Task: estimate the PBEsol ΔSCF on r2SCAN+rVV10 geometries result for a C atom (bonded to 2 H, O and C) of intact adsorbed SiMe3(OEt) on hydroxylated m-ZrO2(-111) at a bridging OH coverage of 4.5 nm⁻² (coverage 0.75 × 10¹⁴ cm⁻²) (remark: not checked against measurements; a bond of the surface opens).
Answer: core-level C 1s binding-energy shift (relative to C bonded to 2 H, O and C in gaseous SiMe3(OEt)) -0.29 eV

Q: What does HISS give for the F-for-O substitution in amorphous Ga-Zn oxide with 1 Ga to every 1 Zn (remark: a learned potential made the glass; not checked against measurements; some of its traps are shallow in r2SCAN, and may ionise in a larger cell)?
A: The standard deviation over sites of the transition level (+1/-1) is 0.25 eV.

Task: estimate the DFT-r2SCAN result for cleavage along a (100) plane decorated with O interstitials in copper (Fm-3m) (Γ_O = 3.92 nm⁻² (1 per 4 primitive 2D cells), cell charge q = 0, cleaved between atomic planes spaced by 1.79 Å).
Answer: traction (at a rigid opening of 0.25 Å) 14.0 GPa, traction (at a rigid opening of 0.45 Å) 17.0 GPa, traction (at a rigid opening of 0.5 Å) 17.1 GPa, traction (at a rigid opening of 0.65 Å) 16.4 GPa, traction (at a rigid opening of 0.9 Å) 13.7 GPa and traction (at a rigid opening of 1.4 Å) 8.48 GPa

Task: estimate the harmonic transition-state theory on r2SCAN+rVV10//rev-vdW-DF2 result for the reaction N2H4* → NH2NH* + H* on Ir(211) precovered with 1.6 hfac per nm² (1.82 nm² cell, hfac: hexafluoroacetylacetonate) (remark: the same calculation in rev-vdW-DF2 missed its lab check on clean surfaces' barriers; any barrier to entering the layer is left out).
Answer: log10 of the reaction probability per collision from the gas (300 °C, if the layer doesn't block it) 0.0

Task: estimate the LAK on r2SCAN geometries result for an O atom (bonded to 1 In, 1 Ga and 1 Zn; 2.56 Å from the defect) at interstitial H (charge -1; as a hydroxyl; nearest metals Zn at 2.5 Å, Zn at 2.6 Å, In at 2.7 Å, In at 2.8 Å and In at 3.1 Å) in amorphous In-Ga-Zn-O (In:Ga:Zn = 1:3:6) (remark: such values missed their lab check; a learned potential made the glass; metals trap two of the electrons, and in HSE06 such forms are almost never as stable as charge +1).
Answer: quadrupole coupling C_Q of ¹⁷O 5.91 MHz

Task: estimate the G0W0@ωB97X-D3(BJ)//ωB97X-D3(BJ) result for gaseous CHF2Br (name: bromodifluoromethane).
Answer: binding energy of occupied level 1 (counted from the highest, with levels of like energy grouped) 11.5 eV, binding energy of occupied level 2 (counted from the highest, with levels of like energy grouped) 11.5 eV, binding energy of occupied level 3 (counted from the highest, with levels of like energy grouped) 13.3 eV, binding energy of occupied level 4 (counted from the highest, with levels of like energy grouped) 15.8 eV, binding energy of occupied level 5 (counted from the highest, with levels of like energy grouped) 15.8 eV and binding energy of occupied level 6 (counted from the highest, with levels of like energy grouped) 16.5 eV

Q: What does RPBE//rev-vdW-DF2 give for the reaction Hf(cyclo[CCHCHCHCH])Cp(NH)* → Hf(cyclo[CCHCHCHCH])(Cp)* + NH* on Hf/N-terminated HfN(100) (remark: this method puts whole depositions too far uphill)?
A: The reaction energy (each species adsorbed separately) is 1.60 eV.

Task: estimate the ωB97X-D3(BJ) result for gaseous Y(iPr-fmd)3 (name: tris(N,N'-diisopropylformamidinato)yttrium).
Answer: Y-N distance (center to ligand) 2.355 Å, smallest N-Y-N angle 58 degrees and largest N-Y-N angle 151 degrees

Task: estimate the PBEsol with a finer k-mesh on r2SCAN+rVV10 geometries result for (001)-oriented polar orthorhombic Hf0.5Zr0.5O2 (space group Pca2_1) between short-circuited titanium-terminated TiN(111) electrodes (8 cation planes thick, ordered alloy, rock-salt TiN strained to fit the film, abrupt single-domain model, polarization counted from cubic fluorite, with Zr in place of all the outermost cations at its top interface) (remark: not checked against measurements).
Answer: energy difference between the polarities (polarized up minus down) 0.10 J/m²

Q: What does r2SCAN+rVV10 give for the reaction Si-O + H2S → Si-SH + H-O of one molecule with one Si-O bond in Si2N2O with an amorphous structure (in the TS for cleavage of one 1.63 Å bond selected for a low saddle-point energy, between the attacked Si (bonded to 3 O, 1 N) and the leaving O (bonded to 2 Si, bond angle 122°)) (remark: a learned potential made the glass; the attacked bond doesn't fully break)?
A: The imaginary wavenumber with the rest of the glass held still is 1102 cm-1, the distance from the attacked Si to the leaving O is 1.82 Å, the distance from the attacked Si to the molecule's S is 2.31 Å, the distance from the molecule's S to the transferred H is 1.60 Å and the distance from the leaving O to the transferred H is 1.27 Å.

Q: What does ωB97M-V/C-PCM//B3LYP-D4 give for the aqueous cleavage of the Si-O bond of Si(OH)3-OSi(CH3)3 (a cluster model of a silylated oxide or low-k film) by H3PO4 (3 further explicit waters, etchant at 1 mol/L, associative path) (remark: this method missed its lab check; in ωB97M-V/SMD it lies below a neighboring minimum, so is no barrier from that side)?
A: The Gibbs energy of the first transition state relative to the separated reactants (Si-O forms, 25 °C) is 58.4 kJ/mol and the Gibbs energy of the fifth transition state relative to the separated reactants (Si-O breaks, 25 °C) is 67.6 kJ/mol.

Task: estimate the ωB97M-V/SMD//B3LYP-D4 result for cleavage of the Si-H bond of Si(OSiH3)2(SiH3)-H by H2O with H3PO4 assistance in water (model of the native oxide of Si) (associative attack at 1 molar etchant, with 3 more water molecules included explicitly) (remark: this method missed its lab check).
Answer: Gibbs energy barrier at 25 °C (largest rise from the reactants or any minimum reached first) 103.0 kJ/mol, log10 of the Eyring rate per bond in s⁻¹ (25 °C, 1 mol/L of etchant) -5.3 and log10 of the second-order Eyring rate constant per bond in L mol⁻¹ s⁻¹ (25 °C, dilute limit) -5.3

Q: What does LC-ωPBE give for a carbon dangling bond with three silicon back bonds near the interface between SiO2 and the polar surfaces of 4H-SiC (0.8 Å into the 4H-SiC from interface 2, the C face, (000-1), of 4H-SiC against SiO2, total charge 0, reaction: C• + H2 → C-H + H) (remark: one path at one site in one model; the same calculation in HSE06 missed its lab check)?
A: The reaction energy from separated reactants to separated products is 0.09 eV.

Q: What does r2SCAN + T-matrix and Boltzmann transport give for lanthanum substituting for gallium (LaGa) in alpha-gallium nitride (defect charge +1, spin moment 1 μB, n_def = 1×10²⁰ cm⁻³, scattering by free carriers excluded, direction-averaged) (remark: this method missed its lab check on dopants that give free carriers; the defect's scattering is probably a little low; leaves out scattering by the defect's spin or reorientation; rough, as its electronic state depends on the k-points; sensitive to a small gap between the defect's levels)?
A: The lattice thermal conductivity at 200 K is 85.1 W/(m K), the lattice thermal conductivity at 400 K is 58.2 W/(m K) and the lattice thermal conductivity at 600 K is 45.9 W/(m K).

Task: estimate the DFT-r2SCAN result for oxygen substituting for selenium next to phosphorus substituting for selenium (OSe–PSe) in 2H-tungsten diselenide (2H polytype, at the measured lattice, charge -1, C3v symmetry, local vibrational mode: the 2nd highest of 5, 2-fold degenerate).
Answer: share of the mode's kinetic energy (on the defect's O) 0.96

Task: estimate the rev-vdW-DF2 result for PtF6 adsorbed on Si-terminated PtSi(011) (axes b < a < c) carrying 5.7 preadsorbed I per nm² (1.58 nm² surface supercell) (remark: the surface itself rearranges; includes a transfer of charge that depends on the cell, and is probably overstated; an adsorbed state may be short-lived; only a state on top of the layer, and a chemisorbed one may have been missed).
Answer: net Bader charge on the adsorbate -1.40 e, work function change on adsorption 1.79 eV and highest harmonic wavenumber of the adsorbate 611 cm-1

Q: What does optB86b-vdW on r2SCAN geometries give for Fe(i) migration in molybdenum mononitride (Pnma) (b < c < a)?
A: The magnetic moment of Fe (at the transition state) is 0.32 μB.

Q: What does LAK on r2SCAN geometries give for an O atom (bonded to 4 Zn; 3.61 Å from the defect) at interstitial H (charge -1; as H on metal; nearest metals Zn at 1.7 Å, Zn at 2.0 Å, In at 2.0 Å, In at 2.8 Å and Zn at 3.3 Å) in amorphous In-Zn oxide (In:Zn = 1:2) (remark: such values missed their lab check; a learned potential made the glass; it may ionize in a larger cell; usually not the lowest form at this charge)?
A: The quadrupole coupling C_Q of ¹⁷O is 2.74 MHz.

Q: What does optB88-vdW//rev-vdW-DF2 give for the reaction TaH(NH2)Cp2* → TaHCp2(NH)* + H* on N-terminated ε-TaN(10-11) (remark: the same calculation in rev-vdW-DF2 missed its lab check; an adsorbate's ring lies on the surface, and has nearly left its metal)?
A: The activation barrier from the adsorbed reactant is 0.58 eV.

Task: estimate the ωB97M-V/SMD//B3LYP-D4 result for the intermediate in the aqueous cleavage of the Ge-Ge bond of Ge(GeH3)3-GeH3 (a cluster model of germanium) by HF with H3O⁺ (3 further explicit waters, etchant at 1 mol/L, its parts already together, dissociative path; at this point: with the bond broken and nothing in its place).
Answer: Ge-Ge Wiberg bond order (bond to the leaving group) 0.18, intrinsic atomic orbital charge on the central Ge 0.21 e and intrinsic atomic orbital charge on the leaving Ge 0.63 e

Task: estimate the ωB97M-V//ωB97X-D3(BJ) result for the gas-phase dissociative ionization e⁻ + Pt(CO)2(PMe3) → Pt(CO)2 + PMe3⁺ + 2 e⁻ (remark: not checked against measurements).
Answer: thermochemical threshold energy at 0 K 9.19 eV

Task: estimate the r2SCAN ΔSCF on r2SCAN+rVV10 geometries result for a C atom (bonded to 3 H and C) of intact adsorbed BuOH on hydroxylated anatase TiO2(001) surface (4.7 terminal OH/nm²) (coverage 0.78 × 10¹⁴ cm⁻²) (remark: not checked against measurements; the real surface's full reconstruction is left out).
Answer: core-level C 1s binding-energy shift (relative to C bonded to 3 H and C in gaseous BuOH) -0.29 eV, initial-state part of the C 1s shift (relative to C bonded to 3 H and C in gaseous BuOH) 0.74 eV and final-state (screening) part of the C 1s shift (relative to C bonded to 3 H and C in gaseous BuOH) -1.03 eV

Task: estimate the r2SCAN+rVV10 on rescaled rev-vdW-DF2 geometries result for Sc in place of one Ti atom 4.6 Å below the Si/Ti-terminated C54-TiSi2(131) surface (axes a < b < c) (remark: the same calculation in rev-vdW-DF2 missed its lab check on pure metals).
Answer: substitution energy (Sc taken from solid Sc, Ti returned to solid Ti) 0.81 eV

Task: estimate the DFT-HSE06 result for niobium substituting for hafnium next to hydrogen at an interstitial site (Nb(Hf)–H(i)) in m-hafnium oxide (M_tot = 1 μ_B at q = -1, M_tot = 2 μ_B at q = -2, metastable state at q = -1) (remark: the pair isn't bound at some charges).
Answer: mass-weighted displacement ΔQ between the charge states (-1/-2) 1.62 amu^½ Å and largest displacement of an atom between the charge states (-1/-2) 0.13 Å